Simulation summary

With r2SCAN+rVV10 with HSE06 band edges, we obtain for the H_i defect in strontium calcium phosphide SrCa2P2 (space group P-3m1) (growth conditions giving the lowest defect formation energy) (remark: further charges may be stable) a ΔHf (EF = E_VBM + Eg/2) of 1.11 eV.

With r2SCAN meta-GGA, we obtain for the (10-11) face of hafnium selenide HfSe (space group P-6m2) (outermost layer Se, subsurface Hf and, on the other side, outermost layer Hf, subsurface Se) an avg. surface energy γs of 1.45 J/m² and a directionally averaged mean tensile surface stress f of 1.5 N/m.

With r2SCAN with HSE06 band edges, we obtain for Al on Zn's site in BaZnP2O7 (space group P-1) a free-to-bound emission linewidth at 300 K (hole capture in charge state 0) of 0.87 eV.

With r2SCAN meta-GGA, we obtain for the (110) face of barium niobium oxide Ba5Nb2O10 (space group Cmc2_1) (outermost layer a half-occupied layer of Ba4O2, subsurface O, from the bulk band edges) an ionization energy of 4.14 eV.

Calculations on the Y_i defect in yttrium tungsten nitride YWN3 (space group P2_1/m) (at the chemical potentials of the host's decomposition phases) with r2SCAN with HSE06 band edges yield a ΔHf (EF = E_VBM + Eg/2) of 1.35 eV.

With HSE06 hybrid DFT, we obtain for the O_P defect in beryllium phosphide BeP2 (space group C2/c) (Wyckoff position 8f (0.17, 0.06, 0.92)) a (0/−) thermodynamic transition level above the valence band edge of 0.93 eV and a (0/−) thermodynamic transition level below the conduction band edge of 0.62 eV.

With r2SCAN+rVV10, we obtain for the (10-1) TcSbO2F8 surface (space group P2_1/c) (outermost layer 2 F, subsurface F) a calculated surface gap of 3.06 eV.

With r2SCAN meta-GGA, we obtain for the neutral Vac_S defect in iron niobium sulfide FeNb4S8 (space group P6_3/mmc) (4f position, fractional coordinates 1/3, 2/3, 0.12, sulfur-rich environment) an E_f of 3.36 eV.

Calculations on the (001) surface of SbTeSe3 (space group P21/m) (ending in Se over Se and Sb) with r2SCAN+rVV10 yield a work function Φ of 5.53 eV.

Calculations on the F_Te defect in CuYTeS (space group P2_1/c) with r2SCAN with HSE06 band edges yield a (+/−) thermodynamic transition level above the valence band edge of 0.96 eV and a (+/−) thermodynamic transition level below the conduction band edge of 0.17 eV.

With r2SCAN with HSE06 band edges, we obtain for In on Al's site in InAl3P4 (space group P-43m) (in the growth that favours it most) a defect formation energy of the 0 charge state for EF at the valence band edge of 0.03 eV.

With r2SCAN+rVV10 with HSE06 band edges, we obtain for the C_Sb defect in potassium silver antimonide K2AgSb (space group Cmcm) (growth conditions giving the lowest defect formation energy) a defect formation energy of the +2 charge state for EF at the valence band edge of 4.00 eV, a defect formation energy of the +1 charge state for EF at the valence band edge of 3.68 eV, a defect formation energy of the 0 charge state for EF at the valence band edge of 4.16 eV and a defect formation energy of the -1 charge state for EF at the valence band edge of 5.51 eV.